Simulation summary

Q: What does PBE0 give for Cs3Sb2I9 in P-3m1?
A: The calculated minimum direct energy gap is 2.65 eV.

Q: What does G0W0@HSE06 give for CdBiO2Cl in P2_1/m (at the r2SCAN+rVV10 geometry)?
A: The calculated minimum direct energy gap is 5.04 eV.